ωB97X-D3(BJ) predicts that the product complex of the gas-phase abstraction Sb(N(CH3)2)3 + O → Sb(CH3NCH2)(N(CH3)2)2 + OH (triplet) has a C-H bond length (bond that breaks during the reaction) of 2.49 Å, a Mayer bond order (MBO) of the C–H bond cleaved during the reaction of 0.06, an O-H bond distance (bond that forms during the reaction) of 0.97 Å and a Mayer bond order (MBO) of the O–H bond created during the reaction of 0.93.

HSE06-D3(BJ)//r²SCAN+rVV10 predicts that the etch step (*O)3SiF + HCl(g) → (*O)2SiClF + *OH (HCl breaking the Si-O back bond) on α-quartz SiO2(10-10) with 7.6 vicinal silanols per nm² (1.31 nm² cell) (remark: r2SCAN+rVV10 missed its lab check on barriers) has an E(TS) − E(adsorbed reactants) of 2.13 eV, a barrier height relative to the separated reactants of 1.62 eV and a reverse barrier of 1.41 eV.

DFT-LDA gives an α-In$_2$Se$_3$-structured AlGaS$_2$Se monolayer ordered S-Al-Se-Ga-S from its bottom face (relaxed from a polar start, fourfold metal below and sixfold above) (remark: not checked against measurements; another form is lower than the polar one) an E$_{VBM}$ − E$_{vac}$ (top side) of -6.293 eV and an E$_{CBM}$ w.r.t. the vacuum above the top surface of -5.426 eV.

HISS gives a native Zr interstitial in monoclinic ZrO$_2$ (net spin 0 μB at charge 0 and 1 μB at charge -1, in a metastable form at charge 0) (remark: a lower electronic state was found; such values missed their lab check) an E(q = 0, R$_{eq}$ of q = -1) − E(q = 0, R$_{eq}$ of q = 0) of 0.74 eV.

PBEsol ΔSCF on r²SCAN+rVV10 geometries gives a C atom (in CH2O; bonded to 2 H and O, and to Si of the surface) of reacted HCHO (inserted into a surface Si-Si bond) on Si(100)-(2×1), with one Cl on each dimer atom (coverage 0.85 per nm²) (remark: other products may be lower) a binding energy E$_b$ of the carbon 1s level with respect to the vacuum level of the surface without adsorbates (calibrated to one measured line) of 290.87 eV.

r²SCAN+rVV10 predicts that a single Sb adatom at a B step (with a triangular microfacet) of Ir(111) has a nearest-neighbor Ir distance at the step foot of 2.70 Å, a Bader charge at the step's foot of 0.54 e and an absolute Hirshfeld spin magnetic moment at the base of the step of 0.00 μB.

HSE06 hybrid DFT predicts that a Cu-for-Zn substitution in tetragonal ordered Mg$_{0.5}$Zn$_{0.5}$Se (P$\bar{4}$m2) (an ordered alloy) (remark: this method missed its lab check on levels) has a free-to-bound emission linewidth at 300 K (electron capture in charge state 0) of 0.29 eV.

rev-vdW-DF2 gives the reaction HfHCpN* → HfCpN* + H* on Hf/N-terminated HfN(100) (remark: this method missed its lab check) an activation energy (E$_a$) relative to the adsorbed reactant state of 1.31 eV.

HSE06 ΔSCF on r²SCAN+rVV10 geometries predicts that a C atom (in C2H5O; bonded to 2 H, O and C) of the adsorbed product of the step OH* + EtOH → OEt* + H2O on hydroxylated (0001) slab of wurtzite ZnO (bridging OH: 5.6 nm⁻²) (coverage 0.92 per nm²) (remark: the slab has an unscreened polarization field; the slab's own field lowers the top's lines by roughly 0.2 eV against the substrate's; the product may have lower forms) has a binding energy E$_b$ of the carbon 1s level with respect to the vacuum level of the surface without adsorbates (calibrated to one measured line) of 289.98 eV.

HSE06 hybrid DFT predicts that a complex of a Li-for-Al substitution and a Ti-for-Al substitution in Al1 N1 (charge +1, spin 1, about C1 symmetry, nucleus: Al with 4 N at 1.87 to 1.89 Å, 4.61 Å from the atom with the most spin) (remark: the ground state is unsure; the isotropic part lacks core polarization) has a smallest-magnitude principal value of the ²⁷Al hyperfine tensor of -12.4 MHz, an intermediate-magnitude principal value of the ²⁷Al hyperfine tensor of -14.1 MHz and an aluminum-27 A-tensor principal value with the largest magnitude of -14.5 MHz.

PBE0-D3(BJ)/SMD//B3LYP-D4 gives the aqueous cleavage of the Si-H bond of Si(SiH3)2(OH)-H (a cluster model of silicon) by water (helped by NH3) (3 further explicit waters, etchant at 1 mol/L, associative path) (remark: this method missed its lab check; rough, as its top isn't a saddle) a Gibbs free energy barrier at 25 °C (largest rise from the reactants or any preceding minimum) of 67.1 kJ/mol and a log10 k (Eyring, per bond, k in s⁻¹, 25 °C, 1 M etchant) of 1.0.

RPBE//rev-vdW-DF2 gives the reaction Cu(P(CH3)3)(Cp)* → Cu(Cp)* + P(CH3)3* on Al-terminated θ-CuAl2(001) precovered with 6.0 C2H5 per nm² (1.83 nm² cell) (remark: the surface itself rearranges; the layer rearranges into a higher form than its reference, and a lower one may exist; the search may have missed a lower arrangement of the layer; getting through the layer probably has a higher barrier; it binds differently on the clean surface) a transition-state destabilisation relative to the clean surface, both energies referenced to the gas (positive = less stable) of 3.67 eV.

r2SCAN meta-GGA gives Ir diffusion along the Σ5 (210)[001] symmetric tilt grain boundary in fcc Rh (remark: this method missed its lab check) a ΔE$_{sub}$ of Ir relative to the most stable Ir state there of 0.00 eV, a ΔE(Ir_Rh–V_Rh) vs. the lowest-energy Ir configuration there of 1.17 eV and an energy difference between the Ir interstitial or interstitialcy and the most stable state of Ir there of 1.20 eV.

GGA-PBEsol gives the band of the bend of OH bonded to two Al (the 3rd highest in wavenumber of 4 such; 4 modes per cell) at the reacting site after the step O-H* + MoCl5 → O-MoCl4* + HCl on hydroxylated α-Al$_2$O$_3$(0001) surface with 15.3 bridging OH groups per nm² (1.4 nm² cell) (remark: such values missed their lab check in r2SCAN+rVV10; the product may have lower forms) an intensity-weighted centroid of the harmonic frequencies of 859 1/cm.

r²SCAN with a full core hole gives an O atom (neighbours Ga at 1.84 Å (which has 4 O), Zn at 1.92 Å (4 O), In at 2.26 Å (5 O)) in non-crystalline In–Ga–Zn oxide with [In]:[Ga]:[Zn] = 1:4:1 (defect-free, quenched sample 5, 1 eV broadening, energy scale calibrated to ZnO's measured peak) (remark: not checked against measurements; a learned potential made the glass) an O K-edge σ$_{abs}$ at peak 1 of 4 of 1.02 Mb, an absolute height of the 2nd of 4 peaks in the oxygen K-edge absorption spectrum of 0.77 Mb, an oxygen K-edge X-ray absorption cross section at peak 3 of 4 of 0.44 Mb and an O K-edge XAS intensity at the top of peak 4 of 4 (as a cross section) of 0.47 Mb.

ωB97M-V//ωB97X-D3(BJ) gives the gas-phase ion-pair formation e⁻ + AlH2(NMe2) → AlH2⁻ + NMe2⁺ (rearranged) + e⁻ (remark: not checked against measurements) a minimum energy thermochemically required for the reaction at 0 K of 8.76 eV.

r2SCAN meta-GGA predicts that a complex of an Y-for-Hf substitution and a Zr-for-Hf substitution in monoclinic HfO$_2$ (charge -1) (remark: such values missed their lab check, which had only other elements) has an initial-state chemical shift of the hafnium 4f binding energy for one atom 2.7 Å from the centre of the defect, referenced to the perfect lattice of -0.26 eV.

r²SCAN-D4/SMD//B3LYP-D4 gives the aqueous reaction between the OH⁻ anion and Si(SiH$_3$)$_3$-H (a cluster analogue of silicon) that breaks the Si–H bond (2 further explicit waters, etchant at 1 mol/L, associative path) (remark: this method missed its lab check; the change with temperature is unreliable) a log10 k (Eyring, per bond, k in s⁻¹, 80 °C, 1 M etchant) of 2.7.

HSE06 on r²SCAN geometries predicts that heavily Mn-doped 4H-SiC (P6_3mc) with 2.78% substitution on the Si sublattice (1.3×10²¹ cm⁻³) (periodic array of neutral dopants, site beside 4 C (quasi-cubic), at the undoped r2SCAN lattice, site symmetry 3m, no spin-orbit coupling) (remark: not checked against measurements) has a theoretical forbidden energy gap of the dopant-free host of 3.137 eV.

one-shot HSE06 on r²SCAN+rVV10 orbitals and geometries gives an m-Hf$_{0.5}$Zr$_{0.5}$O$_2$ ($\bar{1}$11) slab in vacuum (P21/c, 6 cation layers) (Hf and Zr in alternate planes, bare, doped with 1 Y for Hf and 1 interstitial H per 44 Å² cell, dopants in the middle layers) (remark: not checked against measurements) an Y substitution energy, bixbyite Y$_2$O$_3$ and H$_2$O in, monoclinic HfO$_2$ out of 0.237 eV per Y.

LAK on r²SCAN geometries predicts that MgZnO2 (Pmc21) with Ge on 3.12% of the Mg sites (6.6×10²⁰ cm⁻³) (ordered alloy, periodic array of neutral dopants, at the undoped r2SCAN lattice, no spin-orbit coupling) (remark: not checked against measurements; other states lie between the host-like edges) has a theoretical shift in bandgap energy from the undoped to the doped crystal (host-like band edges) of 0.237 eV.

LDA on r²SCAN+rVV10 geometries predicts that a short-circuited IrO$_2$(101)/ZnO(0001)/IrO$_2$(101) capacitor with a wurtzite film and O-terminated electrodes (8 cation planes thick, rutile IrO2 strained to fit the film, abrupt single-domain model) (remark: not checked against measurements; sensitive to spin; a band edge is near the Fermi level in r2SCAN+rVV10, so carriers may spill into the film) has an out-of-plane electric field E$_z$ inside the film (negative if antiparallel to P) of -3.4 MV/cm.

r2SCAN meta-GGA predicts that an O vacancy with added SH near the a-HfO$_2$/a-In$_2$O$_3$ interface (0.6 Å into the amorphous In2O3 from interface 1) (remark: one site in one model; one charge is only metastable; the glass itself may hold the carrier; the passivant doesn't stay bonded at the defect; includes a wider rearrangement of the stack; its depth differs with its charge; the same calculation in HSE06 missed its lab check) has a defect level (+4/+3) above E$_V$ of a-In$_2$O$_3$ of -0.06 eV.

HSE06 hybrid DFT predicts that a complex of a Li-for-Zn substitution and a W-for-In substitution in monoclinic Ga1 In1 O4 Zn1 (P2/m) (Ga and Zn ordered in rows, charge 0, spin 1, on the In site with 6 O at a mean 2.19 Å, about C1 symmetry, nucleus: Zn with 4 O at 1.96 to 2.03 Å, 3.55 Å from the atom with the most spin) (remark: sensitive to the k-mesh; the isotropic part lacks core polarization) has a ⁶⁷Zn Fermi contact parameter a of 3.08 MHz and a b(⁶⁷Zn) (hyperfine convention A∥ = a + 2b) of 0.18 MHz.

HISS gives a Tc-for-Ti substitution in rutile (TiO$_2$) (net spin 3 μB at charge 0 and 2 μB at charge -1) (remark: a lower electronic state was found; depends on the cell's size; such barriers missed their lab check, and real ones can be far lower) a ΔE$_b$ for electron capture, q = 0 (classical, from potential energy curves along the configuration coordinate) of 0.03 eV and a Marcus electron-capture barrier, q = 0 of 0.03 eV.

HSE06 on r²SCAN geometries gives an O atom (neighbours Ga at 1.90 Å (which has 5 O), Ga at 1.91 Å (4 O), Ga at 1.92 Å (3 O); 2.62 Å from the defect) at an O vacancy holding one H (charge +1; as H on metal; the missing O was bonded to 1 In and 2 Ga; nearest metals Ga at 1.8 Å, In at 2.3 Å, Ga at 3.0 Å, Ga at 3.6 Å and Ga at 3.7 Å) in amorphous In-Ga mixed oxide with a molar In-to-Ga ratio of 1:5 (remark: such values missed their lab check; a learned potential made the glass; includes a lasting rearrangement of the glass) a C_Q(¹⁷O) of 5.43 MHz and a quadrupole asymmetry parameter η of 0.53.

HSE06 hybrid DFT gives a Ga-for-Ge substitution in triclinic ordered GeSe$_{0.25}$S$_{0.75}$ (P$\bar{1}$) (an ordered alloy, on the 2i site with 3 S neighbours at a mean 2.44 Å) (remark: a charge may not be stable; not checked against measurements) a free-to-bound emission linewidth at 300 K (electron capture in charge state 0) of 0.38 eV.

rev-vdW-DF2 on r²SCAN+rVV10 geometries predicts that the reaction Ge-Se + HF → Ge-F + H-Se of one molecule with one Ge-Se bond in GeSe (amorphous) (mean over 3 typical bonds) (remark: the same calculation in r2SCAN+rVV10 missed its lab check on reaction energies; a learned potential made the glass; many such bonds gave no path; at some sites the attacked bond doesn't fully break) has an overall reaction energy from the free gas molecule and guest-free glass to the product (negative if downhill) of 0.59 eV.

r2SCAN meta-GGA predicts that a Li interstitial in zinc-blende CdS has a Bader charge of the Li atom in charge state +1 of 0.89 e.

PBE0-D3(BJ)/SMD//B3LYP-D4 gives the Si-Si bond-breaking attack of OH⁻(aq) on the Si(OH)$_3$-SiF$_3$ cluster model of silicon (3 further explicit waters, etchant at 1 mol/L, associative path) (remark: this method missed its lab check; in ωB97M-V/SMD it lies below a neighboring minimum, so is no barrier from that side) a ΔG‡ of TS3 (step with 2 H transfers) with respect to the separated reactants at 25 °C of -9.9 kJ/mol.

rev-vdW-DF2//r²SCAN+rVV10 predicts that the reaction Zr* + 4 F* + 2 HCOOH(g) → ZrF2(HCOO)2(g) + 2 HF(g) at the added Zr atom (originally bonded to 6 F) on β-phase ZrF$_4$(100) with a single added ZrF$_4$ unit (1.54 nm² cell) (remark: r2SCAN+rVV10 missed its lab check on which materials etch) has an overall reaction energy per removed atom of 1.86 eV.

r2SCAN meta-GGA gives an O atom (bonded to 4 In; 1.98 Å from the defect) at interstitial H (charge +1; as a hydroxyl; nearest metals In at 2.7 Å, In at 2.7 Å, In at 2.8 Å, In at 2.9 Å and In at 3.0 Å) in amorphous In-Ga mixed oxide with a molar In-to-Ga ratio of 3:1 (remark: such values missed their lab check; a learned potential made the glass; includes a lasting rearrangement of the glass) a C_Q(¹⁷O) of -2.57 MHz and a quadrupole asymmetry parameter η of 0.54.